First-principles data

Crystal; Space group; System; Theory; Remark; Yttrium-89 principal hyperfine coupling closest to zero [MHz]; ⁸⁹Y principal hyperfine coupling constant (intermediate in magnitude) [MHz]; Largest-magnitude principal value of the ⁸⁹Y hyperfine tensor [MHz]
cubic Y2O3; Ia-3; Al on Y's site next to interstitial H, charge +2, spin 1/2, on the Y site with 6 O at a mean 2.28 Å, about C1 symmetry, nucleus: Y with 6 O at 2.19 to 2.41 Å, 2.32 Å from the atom with the most spin; HSE06; the isotropic part lacks core polarization; 5.00; 5.42; 5.87